DFT results

- gaseous CH3CH(CH3)NCHCH3, N₂ bath gas at 100 Pa, reactant at 10 Pa: unimolecular rate theory on PBE0-D3(BJ) (remark: the same calculation in ωB97M-V missed its lab check on main-group rates; faster routes may be missing) log k upper limit (base 10, k in s⁻¹) for total one-step unimolecular decomposition at 100 °C -21.4, log k upper limit (base 10, k in s⁻¹) for total one-step unimolecular decomposition at 200 °C -12.6, log k upper limit (base 10, k in s⁻¹) for total one-step unimolecular decomposition at 300 °C -6.8, log k upper limit (base 10, k in s⁻¹) for total one-step unimolecular decomposition at 400 °C -2.8, temperature at which the upper bound on the total single-step unimolecular decomposition rate constant reaches 0.01 s⁻¹ 425 °C
- aqueous-phase Si–N bond breaking by H₂SO₄ in silicon nitride modeled by the Si(NH₂)₂(OH)-NHSiH₃ cluster, reactants plus 3 explicit H2O, preformed etchant complex conc. 1 M, associative mechanism: ωB97M-V/SMD//B3LYP-D4 (remark: this method missed its lab check) ΔG(separated reactants → adduct IM3) at 25 °C -86.6 kJ/mol, ΔG_IM4 relative to the sum of the isolated reactants (adduct, T = 25 °C) -71.7 kJ/mol, Gibbs energy of the fifth transition state relative to the separated reactants (Si-O forms, 25 °C) -48.4 kJ/mol, Gibbs free energy at 25 °C of adduct intermediate Int5 referenced to the infinitely separated reactants -103.5 kJ/mol, ΔG(TS6, Si–N cleavage) vs. separated reactants at 25 °C -80.9 kJ/mol, Gibbs free energy of the product complex relative to the separated reactants at 25 °C -112.5 kJ/mol
- fluorinated silica glass (SiOF) at 7 at.% F (simulated as Si₃₆F₈O₆₈), one N2 molecule, saddle point at one simulation cell's bottleneck, Si9O9 ring, centered 1.68 Å from the closest atom of the pristine glass, closest contact N···F = 2.48 Å: r2SCAN+rVV10 (remark: the glass is a bond-switching model) q_Bader(molecule) -0.02 e, molecular bond length d 1.112 Å, displacement of the most displaced atom of the amorphous host 0.91 Å, strain energy E_strain of the host glass 0.63 eV
- CoCp(CO)2 adsorbed on Ru(0001), with a full layer of H in fcc hollows, coverage 0.99 × 10¹⁴ cm⁻², molecular state: r2SCAN+rVV10 net Bader charge of the adsorbate 0.02 e, work function shift upon adsorption -0.69 eV
- bare Mo(110), full inhibitor layer of (dimethylamino)trimethylsilane (bound by SiMe3(NMe2) → SiC5H14N* + ½ H2), 1.54 nm² cell, 2.0 molecules per nm²: r2SCAN+rVV10 (remark: this method missed its lab check on layers' densities and losses) mean reaction energy per molecule -1.41 eV, reaction energy for re-adsorption of the most weakly bound molecule -1.22 eV
- o-B₃Ni₄: optB88-vdW//rev-vdW-DF2 (remark: not checked against measurements) Gibbs formation energy at 200 °C, harmonic phonons -0.253 eV per atom, Gibbs formation energy at 300 °C, harmonic phonons -0.255 eV per atom, Gibbs formation energy at 400 °C, harmonic phonons -0.258 eV per atom
- a-InGaZnO₄, Zn atom (bonded to 4 O at 1.91 to 2.13 Å), defect-free quenched configuration #4: r2SCAN with semicore states (remark: such values missed their lab check; a learned potential made the glass) ⁶⁷Zn NQCC (C_Q) -24.2 MHz
- chlorine substituting for aluminum at the Σ7 (321)[1̄11] symmetric tilt grain boundary in CsCl-type NiAl, one segregated atom for every 0.92 nm² of boundary: PBEsol (remark: not checked against measurements) Rice-Wang change in cleavage work per impurity atom (negative when embrittling), impurity left in place on cleavage -2.50 eV